Simulation summary

Formula & Symmetry & System & Method & Remark & Result \\
\hline
alpha-MnMoO4 & C2/m & (110) surface & RPBE & - & energy of adsorption of H₂O (GGA-RPBE) -0.30 eV; energy of adsorption of NH₃ (GGA-RPBE) -0.51 eV; DFT-RPBE adsorption energy of H₂O relative to that of NH₃ 0.21 eV \\
B2 CuY(110) & - & slab: large & RPBE & - & energy of adsorption of H₂O (GGA-RPBE) -0.58 eV; energy of adsorption of NH₃ (GGA-RPBE) -0.63 eV; DFT-RPBE adsorption energy of H₂O relative to that of NH₃ 0.051 eV \\
orthorhombic GaAuSr(011) & No. 44 & - & RPBE & relaxed again to a volume 10% larger than its try's & energy of adsorption of H₂O (GGA-RPBE) -0.51 eV \\
tetragonal AlPt₄Ni₃(114) & No. 139 & slab: large & RPBE & - & energy of adsorption of H₂O (GGA-RPBE) -0.17 eV; energy of adsorption of NH₃ (GGA-RPBE) -0.61 eV; DFT-RPBE adsorption energy of H₂O relative to that of NH₃ 0.45 eV \\